First-principles data

When a substitutional nickel impurity at the hafnium site (Ni_{Hf}) in monoclinic hafnia (charge +2, spin 1, about C1 symmetry, nucleus: Hf with 7 O at 2.02 to 2.33 Å, 2.33 Å from the atom with the most spin) is calculated with HSE06 (remark: hardly checked against measurements for such a metal; a lower, rearranged state exists; the isotropic part lacks core polarization), the principal component of A(¹⁷⁷Hf) with the smallest absolute value is -12.9 MHz, the ¹⁷⁷Hf principal hyperfine coupling constant (middle by magnitude) is -13.9 MHz and the ¹⁷⁷Hf HFC principal value A_ii (greatest in magnitude) is -14.8 MHz.